| Formula | System | Functional | Remark | C_Q(²H) [MHz] | Asymmetry parameter of the nuclear quadrupole interaction |
|---|---|---|---|---|---|
| amorphous InGaZnO4 (cooled at 3 K/ps) | H atom (neighbours Zn at 1.82 Å (which has 4 O), In at 2.01 Å (5 O), In at 2.37 Å (5 O); nearest O at 2.34 and 2.50 Å) at interstitial H (charge -1; as H on metal; nearest metals Zn at 1.8 Å, In at 2.0 Å, In at 2.4 Å, Ga at 2.7 Å and Ga at 2.7 Å) | LAK on r²SCAN geometries | such values missed their lab check, which had only other elements; a learned potential made the glass; usually not the lowest form at this charge | 0.037 | 0.24 |